First-principles data

[r2SCAN] tetragonal AlIn2Sc3 in P4/mmm, neutral antisite Sc on the In sublattice (Sc_In), simulation box of 24 atoms: density of states within about 0.4 eV of the Fermi level = 0.800 states/eV per atom
[evGW@r²SCAN] Zr3Ge2SiN8 in Imm2: calculated widest gap near the Fermi level = 1.979 eV, calculated gap between filled and empty levels = 1.979 eV